Compound; Symmetry; System; Theory; Remark; Result
zirconium gallium carbide (ZrGa4C4); P-3m1, trigonal; -; r2SCAN; -; ΔHf 0.13 eV per atom
langasite-type La3Ga5SnO14; -; -; PBEsol; without LO-TO splitting; highest optical phonon frequency at Γ 728 cm⁻¹
ruthenium aluminum silicide (Ru4AlSi3); I4/mmm, tetragonal; (001) surface plane, slab: large; r2SCAN; -; *CO adsorption energy ΔE from r2SCAN -1.049 eV
Nd5Sb3; P63/mcm; -; r2SCAN; -; "density 7.33 g/cm³; energy relative to the most stable decomposition products -16 meV per atom; electronic DOS g(EF) 0.76 per eV per atom"